[r²SCAN+rVV10] cubic ErCu4Ag(100) slab in F-43m: surface energy = 1.87 J/m2
[HSE06 with spin-orbit coupling] rhombohedral Bi3GeS6 in R-3: excess of the least direct gap over the band gap by HSE06 with spin-orbit coupling = 0.14 eV, narrowing of HSE06's band gap by spin-orbit coupling = 0.00 eV
[r²SCAN+rVV10] trigonal Pb2Bi2Te5 in P-3m1: formation energy = -0.36 eV/atom; vs experiment: formation enthalpy = -225 kJ/mol, or -0.259 eV/atom
[r²SCAN+rVV10] orthorhombic ordered ScSe0.25S0.75 in Cmmm: shear modulus = 57 GPa, Young's modulus = 145 GPa